Computed values

formula, space group, theory, remark, result, lab value
In0.1875Al0.3125Ga0.5As/In0.5Al0.5As0.625Sb0.375 on InP(001), -, HSE06 + SOC, -, CBO (In0.5Al0.5As0.625Sb0.375 − In0.1875Al0.3125Ga0.5As) 0.233 eV; VBO (In0.1875Al0.3125Ga0.5As − In0.5Al0.5As0.625Sb0.375) -0.333 eV; calculated bandgap of In0.1875Al0.3125Ga0.5As 1.14 eV; calculated bandgap of In0.5Al0.5As0.625Sb0.375 1.04 eV, -
a-HfSiO4/GaNb interface, -, r2SCAN, a learned potential made the glass; this method failed a lab check: effective work function on HfO₂, effective metal work function 4.39 eV, -
Pm-3m ScPt3(100) on Cmcm HfSi2(010), -, r2SCAN+rVV10, -, W_sep 4.45 J/m²; smallest cross-interface atomic separation 2.33 angstrom; work function of ScPt3 minus that of HfSi2 0.998 eV, -
Ag(111) on HfO2(001) (tetragonal zirconia type), -, r2SCAN+rVV10 with HSE06 band edges, -, n-type Schottky barrier height 1.50 eV, -
Ni(111) on HfO2(111) (baddeleyite type), -, r2SCAN+rVV10 with HSE06 band edges, -, n-type Schottky barrier height 2.00 eV, "Ni on HfO2: Schottky barrier for electrons = 3.4 eV (ALD film on (100) Si, internal photoemission)"
InN(11-20) with a CdSiAs2(101) overlayer, -, r2SCAN+rVV10 with HSE06 band edges, -, VBO (CdSiAs2 − InN) 1.20 eV; CBO (CdSiAs2 − InN) 1.97 eV, -
scheelite zirconium germanate, -, r2SCAN, -, calculated density 6.02 g/cm^3; energy relative to competing phases -15 meV atom⁻¹; energy of cohesion 6.29 eV/atom, -
Nb3Au(110) on WC(10-10), -, r2SCAN+rVV10, -, W_sep 5.69 J/m²; smallest cross-interface atomic separation 2.04 angstrom; work function of Nb3Au minus that of WC -1.30 eV, -
Nb(110) on K2NiF4-structured Sr2TiO4(001), -, r2SCAN+rVV10, -, metal–substrate distance 2.39 angstrom, -
Mg2CdSe3, Cc, HSE06, -, n-type Fermi surface complexity factor Nv*K* from HSE06 1; HSE06 electron effective mass along the lightest direction 0.19 m_e; largest principal electron effective mass (HSE06) 0.20 m_e; minimum vertical separation between the two lowest conduction bands near the CBM (HSE06) 1.47 eV; assured n-type complexity factor calculated with the HSE06 hybrid functional 1; assured conduction-band density of states effective mass at the HSE06 level 0.19 m_e, -
fcc Co(100) on ScS(100), -, r2SCAN+rVV10, -, W_sep 1.95 J/m²; smallest cross-interface atomic separation 2.21 angstrom; work function of Co minus that of ScS 1.73 eV, -
MoN/GaSb(100) stack, -, r2SCAN with HSE06 band edges, this method failed a lab check: a barrier's change between two contacts on one III–V crystal; this method failed a lab check: a barrier's change between two nitrides or other such compounds on Si or Ge, n-type Schottky barrier height 0.390 eV; p-type Schottky barrier height 0.148 eV, -